* gaseous InHBr2⁺, doublet, cation of: dibromohydridoindium: ωB97X-D3(BJ) net atomic charge of indium in the Hirshfeld scheme 0.78 e, net atomic charge of hydrogen in the Hirshfeld scheme 0.00 e, q_Hirshfeld per Br atom 0.11 e, spin population (Hirshfeld) of the indium atom 0.01, spin population (Hirshfeld) of the hydrogen atom 0.00, Hirshfeld spin population ρ_spin of each Br 0.50